Simulation summary

According to r2SCAN+rVV10 with PBEsol's Born charges and ε∞, perovskite CaHfO3 ((111) film at +2% biaxial strain, space group P21/c, pseudocubic axes a ≤ b ≤ c, single domain at 0 K and fixed strain) (remark: not checked against measurements) has a permittivity between fields of ±1 MV/cm (normal to the film) of 29.5, a polarization induced by 1 MV/cm (normal to the film) of 2.52 μC/cm² and an energy density stored at 1 MV/cm (normal to the film) of 1.27 J/cm³. According to DFT-PBEsol, (Ba, Ta) co-doped rutile TiO₂ with 1 Ba and 2 Ta on Ti sites in 8 formula units (most stable configuration found, fully relaxed cell, monoclinic Cm, parent rutile axes with a ≤ b, monodomain, constant strain, T = 0 K) (remark: the same calculation in r2SCAN+rVV10 missed its lab check; the rutile cell is probably only metastable; the rutile cell is partly reconstructed; undoped rutile TiO2 comes out much too soft) has a permittivity between fields of ±1 MV/cm (along c) of 27.9, a polarization induced by 1 MV/cm (along c, in the stiffer sense) of 2.35 μC/cm², an energy density stored at 1 MV/cm (along c, in the stiffer sense) of 1.17 J/cm³, a polarization induced by 1 MV/cm (along c, in the softer sense) of 2.41 μC/cm² and an energy density stored at 1 MV/cm (along c, in the softer sense) of 1.21 J/cm³. At the DFT (LDA) level, perovskite SrTiO3 with 1 N for O and 1 F for O in 4 formula units (lowest arrangement found, stress-free, space group Pm, pseudocubic axes a ≤ b ≤ c, single domain at 0 K and fixed strain) (remark: the same calculation in r2SCAN+rVV10 missed its lab check; functionals give different space groups; the cell is polar, so this may be a frozen ferroelectric's response; omits the quantum motion that keeps real SrTiO3 non-polar) shows a permittivity between fields of ±1 MV/cm (along b) of 88.0, a polarization induced by 1 MV/cm (along b) of 7.70 μC/cm² and an energy density stored at 1 MV/cm (along b) of 3.76 J/cm³. According to r2SCAN+rVV10 with PBEsol's Born charges and ε∞, perovskite-phase SrTiO₃ with 1 titanium substituted for strontium and 1 strontium vacancy for every 4 formula units (0 K clamped monodomain response, lowest-energy atomic arrangement found, zero-stress geometry in P1, axes a_pc ≤ b_pc ≤ c_pc) (remark: this method missed its lab check; omits the quantum motion that keeps real SrTiO3 non-polar) has a permittivity between fields of ±1 MV/cm (along b) of 31.3, a polarization induced by 1 MV/cm (along b, in the stiffer sense) of 2.65 μC/cm², an energy density stored at 1 MV/cm (along b, in the stiffer sense) of 1.32 J/cm³, a polarization induced by 1 MV/cm (along b, in the softer sense) of 2.71 μC/cm² and an energy density stored at 1 MV/cm (along b, in the softer sense) of 1.36 J/cm³.